First-principles data

We ran r²SCAN on r²SCAN+rVV10 geometries on a C atom (in C3H8ClOSi; bonded to 3 H and C) of the adsorbed product of the step O-Si(nPr)Cl2* + H2O → O-Si(nPr)Cl(OH)* + HCl (earlier: Si(nPr)Cl3 binds at O-H and loses Cl as HCl) on OH-terminated amorphous SiO₂ (4.1 OH nm⁻²) (coverage = 0.69/nm2) (remark: one small patch, and a learned potential made the glass; the surface is metastable, as it has a lower form; the product may have lower forms) and found that its Bader charge of C (ground state) is -0.01 e, its Bader charge of C (with the core hole, counting its charge) is -1.07 e and its adsorbate's gain of Bader electrons with the core hole (which overstates the charge transfer) is 0.04.